formula  space group  case  functional  remark  result
4H-SiC  P63mc  Cl on C's site next to interstitial F, on the hexagonal site of C, net spin 0 μB at charge 0 and 1 μB at charge -1, in a metastable form at charge 0  HISS  a lower electronic state was found; such values missed their lab check  vertical photoionisation energy for electron release from charge state -1 1.10 eV; vertical emission energy for radiative hole capture at charge state -1 2.58 eV
monoclinic HfO2  P21/c  F on O's site next to In on Hf's site, on the O site with 3 Hf neighbours at a mean 2.08 Å, net spin 1 μB at charge +1 and 0 μB at charge 0  hybrid DFT (HSE06)  the host also self-traps holes; such energies were too low in their lab check  Franck-Condon photoionization energy for hole release from charge +1 1.60 eV
HfZrO4  Pc  S on O's site, on the O site with 2 Hf + 2 Zr neighbours at a mean 2.19 Å, net spin 1 μB at charge +5 and 0 μB at charge +4, in a metastable form at charge +4  DFT (r2SCAN)  it has rearranged away from the named sites; one charge is never the lowest (negative U); an unsure charge correction; a lower structure may be missing; the host also self-traps holes; such energies were too low in their lab check  Franck-Condon photoionization energy for hole release from charge +5 2.50 eV
monoclinic ZrO₂  P2₁/c, #14  Pd substituting for Zr (PdZr), μ_tot(q = +2) = 2 μB, μ_tot(q = +1) = 1 μB, q = +2 in a metastable atomic configuration  hybrid DFT (HSE06)  the same atoms are lower as another defect; the host also self-traps holes; such energies were too low in their lab check  Franck-Condon photoionization energy for hole release from charge +2 1.47 eV
alpha-quartz SiO₂  -  Zr–Zr complex (ZrSi–ZrSi), μ_tot(q = 0) = 0 μB, μ_tot(q = -1) = 1 μB, q = -1 in a metastable atomic configuration  DFT (r2SCAN)  the same atoms are lower as another defect; the pair isn't bound at some charges; such energies were too low in their lab check  vertical photoionisation energy for electron release from charge state -1 1.33 eV; vertical emission energy for radiative hole capture at charge state -1 5.28 eV
c-In₂O₃  -  Cd substituting for In (CdIn), In site, CN = 6 (O), d_avg = 2.19 Å, M = 2 μB (q = +1), 1 μB (q = 0)  DFT (r2SCAN)  the same atoms are lower as another defect; the host also self-traps holes; such energies were too low in their lab check  Franck-Condon photoionization energy for hole release from charge +1 0.39 eV
bixbyite Y₂O₃  -  Fe substituting for Y (FeY), Y site, CN = 6 (O), d_avg = 2.28 Å, M = 3 μB (q = +2), 4 μB (q = +1)  DFT (r2SCAN)  a lower electronic state was found; the host also self-traps holes; such energies were too low in their lab check  Franck-Condon photoionization energy for hole release from charge +2 1.76 eV
beta-Ga₂O₃  -  Na substituting for Ga (NaGa), Ga site, CN = 6 (O), d_avg = 2.00 Å, M = 1 μB (q = +1), 0 μB (q = 0)  DFT (r2SCAN)  the spin is unsure; the host also self-traps holes; such energies were too low in their lab check  Franck-Condon photoionization energy for hole release from charge +1 0.82 eV
alpha-Al₂O₃  R-3c, #167  vacancy–F complex (VO–FO), total magnetization (μB): 1 for q = 0, 0 for q = -1  hybrid DFT (HSE06)  such energies were too low in their lab check  vertical photoionisation energy for electron release from charge state -1 2.40 eV; vertical emission energy for radiative hole capture at charge state -1 5.71 eV
zinc-blende GaAs  -  vacancy–C complex (VAs–CAs), μ_tot(q = 0) = 0 μB, μ_tot(q = -1) = 1 μB, q = 0 in a metastable atomic configuration  HISS  one charge is never the lowest (negative U); such values missed their lab check  vertical photoionisation energy for electron release from charge state -1 0.79 eV; vertical emission energy for radiative hole capture at charge state -1 0.93 eV
rutile TiO₂  -  Ti vacancy (VTi), μ_tot(q = -2) = 0 μB, μ_tot(q = -3) = 1 μB, q = -3 in a metastable atomic configuration  HISS  one charge is never the lowest (negative U); depends on the cell's size; such values missed their lab check  vertical photoionisation energy for electron release from charge state -3 1.94 eV
β-Si3N4  P63/m  Al on Si's site next to O on N's site, on the N site with 3 Si neighbours at a mean 1.73 Å, net spin 0 μB at charge 0 and 1 μB at charge -1  DD-r²SCAN  one charge is never the lowest (negative U); such values missed their lab check  vertical photoionisation energy for electron release from charge state -1 4.64 eV; vertical emission energy for radiative hole capture at charge state -1 2.32 eV